crystal  space group  system  theory  remark  result
non-crystalline In-Ga oxide of metal composition In:Ga = 2:1  -  O atom (bonded to 2 In and 1 Ga; 3.71 Å from the defect) at an O vacancy (charge 0; the missing O was bonded to 2 In and 1 Ga; nearest metals In at 1.9 Å, In at 2.1 Å, Ga at 2.2 Å, In at 3.6 Å and In at 3.6 Å)  LAK on r²SCAN geometries  such values missed their lab check; a learned potential made the glass; it may ionize in a larger cell  nuclear quadrupole coupling constant C_Q of ¹⁷O 3.93 MHz
Al diffusion along the Σ5(310)[001] STGB in fcc Rh  -  -  RPBE  the same calculation in r2SCAN missed its lab check  Al_Rh–V_Rh pair migration barrier along [001] 0.82 eV; Al_Rh–V_Rh pair migration barrier along [13̄0] 0.83 eV; barrier to aluminum migration by an interstitial or interstitialcy mechanism along [13̄0] 1.85 eV
cation fragmentation ZrCl₃(NiPr₂)⁺ → ZrCl₃ + rearranged NiPr₂⁺ in vacuo  -  -  ωB97M-V//ωB97X-D3(BJ)  not checked against measurements  energy change on dissociation at 0 K 0.28 eV
AlAs  F4̄3m  primary knock-on aluminum atom, single 9.09 eV recoil event, 4 As nearest neighbours, 144-atom supercell at 0 K, initial velocity ~3° from [1̄1̄1̄] and 68° from the vector to one of those neighbours, aimed to miss the As atom 4.2 Å ahead by 2.1 Å  RPBE on r²SCAN geometries  not checked against measurements  max. PE over trajectory frames (perfect lattice taken as zero) 6.87 eV
NH2 adsorbed on AlN(10-10), with one NH2 on each top Al and one H on each top N  -  adsorbed as the whole molecule, 1.08 per square nanometre  r²SCAN+rVV10  not checked against measurements  ΔE_ads (negative means binding) -0.38 eV
clean (110) surface of tantalum  -  N atom (in C6H18N3Si; bonded to 2 C and Si) of reacted SiH(NMe2)3 (split into C6H18N3Si (on Ta) and H (on Ta)), adsorbed at a surface density of 0.81 × 10¹⁴ per cm²  RPBE ΔSCF on r²SCAN+rVV10 geometries  not checked against measurements; other products may be lower  chemical shift ΔEb of the N 1s core level, vacuum-referenced by adding the adsorbate-free surface's work function, relative to N bound to 2 C and Si in an isolated HSi(NMe2)3 molecule -0.51 eV
fluorite CaF₂  -  La at an interstitial site (Laᵢ), most stable configuration on the diffusion path  HSE06  not checked against measurements  relaxation volume for q = +3, EF at the VBM 41.9 Å^3; charge-state +3 relaxation volume, Fermi level pinned to the conduction band edge 78.4 Å^3
a single Cr adatom at an A step (with a square microfacet) of Ni(111)  -  -  RPBE  -  step attachment energy at the ascending step edge, relative to the terrace (negative if bound to the step) -0.708 eV
isolated Co atom adsorbed at the B-type ledge of Au(111) (triangular microfacet geometry)  -  -  transition-state theory on r²SCAN+rVV10  this method missed its lab check on barriers  single-path rate of adatom descent at the step via the hopping mechanism at 25 °C 53000 s⁻¹; single-path rate of adatom descent at the step via the hopping mechanism at 100 °C 1.9e+06 s⁻¹; single-path rate of adatom descent at the step via the hopping mechanism at 250 °C 1.2e+08 s⁻¹; single-path rate of adatom descent at the step via the hopping mechanism at 400 °C 1.1e+09 s⁻¹
single Ir impurity in carbon-doped silicon oxide (SiCOH) with 25% CH₂ bridging  -  in charge state +3, EF = (E_VBM + E_CBM)/2, averaged over the most favourable site per cell  r2SCAN  not checked against measurements; the glass is a bond-switching model  solution energy with respect to elemental bulk Ir 11.72 eV; solution energy relative to an isolated Ir atom 4.61 eV
Ag  Fm3̄m  Zr_Ag at the (111) CTB  PBEsol on rescaled r²SCAN geometries (VASP)  not checked against measurements  E_seg at the site nearest the fault plane, negative for binding 0.034 eV; segregation energy at the lowest-energy site near the fault (negative = bound) -0.001 eV
bulk InAs (F-43m) in which 3.12% of the indium sites are occupied by gallium (impurity density 5.6×10²⁰ cm⁻³)  -  periodic impurity array (q = 0), undoped r2SCAN+rVV10 latt. params., w/o SOC  TASK on r²SCAN geometries  the same calculation in HSE06 missed its lab check  calculated doping-induced change in the separation of the host-like conduction and valence band edges -0.029 eV
AlNi  Pm3̄m  randomly distributed substitutional Si on Al sites, mean over directions with stationary atoms, defect-to-lattice-site ratio 25.0:100, or 50% of the aluminum positions  r²SCAN + Kubo-Greenwood on PBEsol geometries  -  electrical resistivity in the T → 0 limit 13.4 μΩ·cm; residual resistivity per unit defect concentration 0.54 μΩ cm per % of sites
perovskite BaZrO3 with 4 Sn for Zr in 8 formula units  -  one quasi-random cell, stress-free, space group P2/m, pseudocubic axes a ≤ b ≤ c  PBEsol  not checked against measurements; its symmetry isn't settled  cell parameter a 4.149 Å; b-axis length 4.150 Å; length of lattice vector c 4.153 Å; unit-cell volume per formula unit (V/Z) 71.51 Å^3; avg. ∠M–X–M (X = anion linking MX₆ octahedra) 177.0 °
monoclinic HfO2  P21/c  Sn on Hf's site next to Ti on Hf's site, charge +1, spin 1/2, about C1 symmetry, nucleus: O with 3 Hf at 2.15 to 2.24 Å and 1 Ti at 2.24 Å, 2.83 Å from the atom with the most spin  HSE06  -  atomic p spin population ρp (PAW sphere) 0.017 electrons
gaseous Et2S2  -  name: diethyl disulfide  G0W0@ωB97X-D3(BJ)//ωB97X-D3(BJ)  -  EB of occupied level 1 (numbered from the HOMO, degenerate levels grouped) 8.9 eV; EB of occupied level 2 (numbered from the HOMO, degenerate levels grouped) 9.1 eV; EB of occupied level 3 (numbered from the HOMO, degenerate levels grouped) 11.2 eV; EB of occupied level 4 (numbered from the HOMO, degenerate levels grouped) 11.9 eV; EB of occupied level 5 (numbered from the HOMO, degenerate levels grouped) 12.8 eV; EB of occupied level 6 (numbered from the HOMO, degenerate levels grouped) 13.4 eV